DFT results

r²SCAN run on CrCu2Pd (P4/mmm), on the lattice of CrPt2Pd finished: near-Fermi-level density of states (DOS, window half-width ≈ 0.2 eV) = 0.476 states/eV per atom, mean carrier speed at the Fermi energy = 4.742 10⁵ m/s, near-EF spin polarization = 55.12 %, largest on-site spin moment = 3.793 Bohr magnetons
HSEsol run on Al5N2As3 (R3m), at the lattice parameters of Al5N2P3 finished: near-Fermi-level density of states (DOS, window half-width ≈ 0.2 eV) = 0.034 states/eV per atom
HSE12s run on NbNi2Zn3 (P4/mmm) finished: near-Fermi-level density of states (DOS, window half-width ≈ 0.2 eV) = 0.347 states/eV per atom
r²SCAN run on MgYScNi2 (I-4m2) finished: near-Fermi-level density of states (DOS, window half-width ≈ 0.2 eV) = 0.781 states/eV per atom
PBEsol run on SrCaLa4In2N2 (I4/mmm), +3.6% uniaxial strain along [110], other dimensions held (remark: doubtful: the average over energy may be far from the value at the Fermi level itself, and can even change the other way) finished: near-Fermi-level density of states (DOS, window half-width ≈ 0.2 eV) = 0.544 states/eV per atom
MS-B86bl run on CoNi3Cu2 (P2/m) finished: near-Fermi-level density of states (DOS, window half-width ≈ 0.2 eV) = 0.776 states/eV per atom, near-EF spin polarization = -55.55 %, largest on-site spin moment = 1.966 Bohr magnetons
r2SCAN+D3(BJ) run on Pt5Al (P-62m) finished: near-Fermi-level density of states (DOS, window half-width ≈ 0.2 eV) = 0.865 states/eV per atom
r²SCAN run on tantalum diantimonide (I4/mmm) finished: near-Fermi-level density of states (DOS, window half-width ≈ 0.2 eV) = 0.494 states/eV per atom, free-carrier plasma energy averaged over all directions = 6.683 eV, in-plane Drude plasma frequency = 6.831 eV, unscreened plasma frequency along c = 6.376 eV, direction-averaged ρλ = 10.18 10⁻¹⁶ Ω m², basal-plane ρλ = 9.636 10⁻¹⁶ Ω m²
PBEsol run on Mo2NiSi2 (P4/mbm) finished: near-Fermi-level density of states (DOS, window half-width ≈ 0.2 eV) = 0.616 states/eV per atom, shear modulus (VRH average) = 96.72 GPa, polycrystalline Young's modulus (Hill) = 255.3 GPa, C11 = 342.6 GPa, C12 = 150.5 GPa, C13 = 210.6 GPa
BLYP run on InCu3O2 (R-3m), under 5 GPa finished: near-Fermi-level density of states (DOS, window half-width ≈ 0.2 eV) = 0.093 states/eV per atom
WC run on LaRhSn3 (I4mm) finished: near-Fermi-level density of states (DOS, window half-width ≈ 0.2 eV) = 0.375 states/eV per atom
mBEEF run on BaAu2InS4 (I222) finished: near-Fermi-level density of states (DOS, window half-width ≈ 0.2 eV) = 0.312 states/eV per atom